We ran r2SCAN+rVV10 on CdZn3Te4 (P-43m) (remark: without LO-TO splitting) and found that its highest optical phonon frequency at Γ is 177 cm^-1.
When ordered Cd0.75Zn0.25Te (P-43m) is calculated with DFT (r2SCAN), the fixed-lattice el-ph contribution to dE_g/dT at room temperature is -0.27 meV/K, the zero-point vibrational correction to the bandgap without lattice expansion is -35 meV and the electron-phonon renormalization of the band gap at room temperature (fixed lattice) is -101 meV.
When CrVO4-type vanadium(III) phosphate (Cmcm) (at T = 600 K) is calculated with r2SCAN+U, the frequency at 50% cumulative lattice thermal conductivity for 100 nm grains is 131 cm^-1 and the frequency at 90% cumulative lattice thermal conductivity for 100 nm grains is 312 cm^-1.
When SrMg2Sb2 (P-3m1) is calculated with r2SCAN+SOC (remark: The undoped crystal's own electrons and holes change the coefficient by 10 μV/K or more up to 10¹⁸ per cm³ at 900 K, and the second set's often at heavier doping and lower temperature too. Those values hang on the gap, and on giving electrons and holes the same relaxation time. r2SCAN usually makes a gap too narrow. HSE06 gives these bands a gap of 1.27 eV), the Seebeck coefficient along a at zero doping and T = 600 K is -400 μV/K, the Seebeck coefficient along a at zero doping and T = 900 K is -318 μV/K, the intrinsic Seebeck coefficient along the c axis at 600 K is 585 μV/K and the intrinsic Seebeck coefficient along the c axis at 900 K is 398 μV/K.
We ran r2SCAN+rVV10 and r2SCAN on thallium arsenic selenide (R3m) and found that its max. longitudinal piezo coefficient e is 0.82 C/m², its effective d33 along the optimum direction is 43.3 pC/N, its maximum piezoelectric strain constant in shear is 43.3 pC/N, its absolute hydrostatic piezoelectric constant dh is 10.2 pC/N, its maximum longitudinal g coefficient is 196 mV m/N and its (k_t²)_max is 9.4 %.
When electrons in 2H-WS2 (P63/mmc) is calculated with PBEsol on HSE06 bands+SOC, the drift mobility at room temperature is 200 cm² V⁻¹ s⁻¹, the weighted mobility (T = 300 K) is 470 cm² V⁻¹ s⁻¹, the diffusion coefficient D at room temperature is 5.2 cm²/s, the carrier momentum relaxation time τm at room temperature is 63 fs, the acoustic phonon contribution to resistivity (to the nearest 5%) is 25 and the conductivity effective mass at room temperature is 0.56 m_e.
When LaGaTeO6 (P-31c) (at T = 300 K) is calculated with DFT (r2SCAN), the percentage ratio of third-order to harmonic forces under classical thermal sampling is 13, the four-phonon scattering as a percentage of all scattering of heat-carrying phonons is 4 and the wave-like tunneling share of κL in percent is 5.
When ZnGa2Te4 (I-42m) (at 600 K) is calculated with r2SCAN+rVV10, the lattice thermal conductivity is 3.0 W/m-K, the κ_lat without phonon-isotope scattering is 3.0 W/m-K, the lattice contribution to the thermal conductivity with 100 nm grains is 2.1 W/m-K, the lattice contribution to the thermal diffusivity is 2.2 mm²/s, the volumetric specific heat at constant volume is 1.37 MJ/(m³ K) and the anharmonic phonon line width in % of frequency (heat-capacity-weighted average) is 2.2.